Computed values

[PBEsol at r2SCAN's lattice] IGZO (No. 10), nearest-neighbor N_{O}–N_{O} pair, Ga and Zn ordered in rows, charge -1, C1 symmetry, local vibrational mode: the highest of 2 (remark: its lab check passed, but had no case like this): wave number within the harmonic approximation = 708 1/cm
[HSE06 hybrid DFT] wurtzite gallium nitride (No. 186), Ge_{N} center, N↑ − N↓ equivalent to 0 μB at q = +5 and 1 μB at q = +4, higher-lying local minimum at q = +5 (remark: it has rearranged away from the named sites; the same atoms are lower as another defect; one charge is never the lowest (negative U); an unsure charge correction; one charge would lose its carrier to a band; such energies were too low in their lab check): vertical photoluminescence energy for electron capture at charge +5 = 2.55 eV, vertical optical ionization energy, hole to the valence band, initial charge state +5 = 0.66 eV
[r2SCAN meta-GGA] O₂Si≡Si• centre near the SiO2/Si(001) interface, model 2, 0.9 Å into the amorphous SiO2 from interface 1, total charge -1, reaction: Si-H → H in one of that atom's back bonds (remark: one path at one site in one model; the bonds that change differ from those named; the same calculation in HSE06 missed its lab check): energy of the transition state relative to the neutral passivated site alone and an electron at the conduction edge of Si = 2.54 eV
[r2SCAN meta-GGA] Rh vacancy on Si-terminated B20 RhSi(111), bulk-terminated, minimum-surface-energy termination (remark: not checked against measurements; a lower path may exist; this ideal face wouldn't be stable in equilibrium): HTST prefactor = 870 THz, magnitude of the imaginary frequency at the transition state = 2.4 THz
[DD-PBE0] single H2O inserted into amorphous In-Ga-Zn oxide (3:1:1 cation ratio) as an intact molecule or an OH pair, at a site beside a void where it rests at charge 0 as two hydroxyls, with O bonded to Zn at 2.05 Å, In at 2.10 Å, In at 2.53 Å, and O bonded to In at 2.19 Å, In at 2.22 Å, In at 2.33 Å, Fermi level at the conduction band minimum, against water vapour (remark: a learned potential made the glass; not checked against measurements, and a related check on crystals missed; without dispersion; one site in one model): energy of formation for charge state 0 = -0.73 eV
[ωB97M-V/SMD//B3LYP-D4 with 12 explicit outer waters plus a DLPNO-CCSD(T) correction found without them] acid dissociation [Pd(OH)3(H2O)3]⁺ ⇌ [Pd(OH)4(H2O)2] + H⁺ in water (remark: the same calculation in ωB97M-V/SMD missed its lab check; the method's mean absolute error on like measurements is 1.9 log units): dissociation constant (pKa, 25 °C) = 4.7
[transition-state theory on r2SCAN+rVV10] compacted amorphous SiO2, reaction Si-O + H2O → Si-OH + H-O of one molecule with one Si-O bond, for one representative 1.61 Å Si–O bond, attacked Si coordinated by 4 O, leaving O by 2 Si, Si–O–Si angle 143° (remark: not checked against measurements; the glass is a bond-switching model; other bonds change too; no tunnelling or back reaction): log₁₀ of the pseudo-first-order rate constant per bond in s⁻¹, in equilibrium with gas at 1 bar and 400 °C = -7.5, log₁₀ of the pseudo-first-order rate constant per bond in s⁻¹, in equilibrium with gas at 1 bar and 900 °C = -2.2
[r2SCAN meta-GGA] GaAs (F-43m), ordered alloy with Ge on 1 of 8 Ga sites, neutral Ga7GeAs8 cell of symmetry F-43m, in tension along [111], other stresses relaxed: strain energy at 1% tensile strain = 0.6 meV atom⁻¹, strain energy at 2.5% tensile strain = 3.8 meV atom⁻¹, strain energy at 5% tensile strain = 16.5 meV atom⁻¹, strain energy at 7.5% tensile strain = 37.6 meV atom⁻¹, strain energy at 10% tensile strain = 66.1 meV atom⁻¹, strain energy at 12.5% tensile strain = 100.5 meV atom⁻¹
[ωB97M-V with measured sublimation enthalpies and rev-vdW-DF2's formation energy of the solid] reaction 1/2 [NiCl2]2(g) + 5/6 Si3H8(g) → NiSi2(s) + 1/2 SiCl4(g) + 10/3 H2(g) (remark: this method missed its lab check): ΔH_r at 298 K = -3.79 eV
[rev-vdW-DF2] the reaction AlI2* + CuCl* → AlClI2* + Cu* on Al-terminated θ-CuAl2(001) (remark: this method missed its lab check): activation energy relative to the separately adsorbed reactants = 0.26 eV
[ωB97M-V//ωB97X-D3(BJ)] gaseous SiS2, name: silicon disulfide: S 3p character of the excess-electron orbital in the relaxed anion = 48 %, Si 3p character of the excess-electron orbital in the relaxed anion = 22 %, Si 3s character of the excess-electron orbital in the relaxed anion = 21 %, proportion of the additional electron's orbital in the relaxed negative ion not described by the free atoms' occupied shells = 8 %, rms radius of the added electron's orbital at the anion equilibrium geometry = 2.1 Å
[RPBE//r2SCAN+rVV10] six-coordinated surface site of ScF3(100), reaction Sc* + 3 F* + 3 Hacac(g) → Sc vacancy + Sc(acac)3(g) + 3 HF(g) at a top Sc atom (originally bonded to 6 F), 1.62 nm^2 surface supercell (remark: r2SCAN+rVV10 missed its lab check on which materials etch; includes a rearrangement of the surface; the vacancy's form may be peculiar to r2SCAN+rVV10): net reaction energy per atom removed = 3.81 eV
[LAK on r2SCAN geometries] H-doped In2O3 (Ia-3, 4.17% of O sites substituted, 1.9×10²¹ cm⁻³), without spin-orbit coupling, periodic arrangement of neutral dopant atoms, undoped bulk r2SCAN cell dimensions (remark: the same calculation in HSE06 missed its lab check): computed energy gap change due to doping, between the band edges of host character = 0.462 eV
[ωB97M-V/SMD//B3LYP-D4] H2O2-induced Si–Ge bond oxidation with F⁻ participation in aqueous medium for a cluster mimicking SiGe (SiH2(GeH3)-GeH3), nonconcerted oxidation, 3 additional explicit H₂O, 1 M preformed etchant complex (remark: this method missed its lab check; ωB97M-V's barriers for Ge and SiGe are far above those from measured etch rates): overall free-energy barrier ΔG‡ (25 °C, largest climb from the reactants or any earlier minimum) = 107.4 kJ/mol, log10 of the Eyring rate constant per bond (s⁻¹) at 25 °C and 1 M preassociated etchant = -6.0
[r2SCAN+rVV10] vitreous ZrO2, reaction Zr-O + NH3 → Zr-NH2 + H-O of one molecule with one Zr-O bond, at one 2.18 Å bond picked for a low product, with the attacked Zr bonded to 6 O, and the leaving O to 4 Zr at angles of 100°, 103° and 106° to the bond, with the molecule beside it, before it reacts (remark: a learned potential made the glass; other bonds change too): Zr···O separation of the attacked centre and the leaving atom = 2.12 Å, distance of the molecule's nitrogen atom from the attacked zirconium atom = 2.37 Å, distance d(N–H) between the molecule's N and the H being transferred = 1.02 Å, O···H distance (leaving atom to transferred atom) = 4.17 Å
[PBEsol on rescaled r2SCAN geometries] molybdenum disilicide (No. 139), free-standing 0.68 nm thick (110) film, 3-atomic-layer film with current flowing along [1-1-1] at 300 K (remark: not checked against measurements): Sharvin conductance per unit width with E_F shifted by -0.2 eV = 7.02 G₀/nm, Sharvin conductance per unit width with E_F shifted by -0.1 eV = 5.85 G₀/nm, Sharvin conductance per unit width with E_F shifted by +0.1 eV = 4.57 G₀/nm, Sharvin conductance per unit width with E_F shifted by +0.2 eV = 3.80 G₀/nm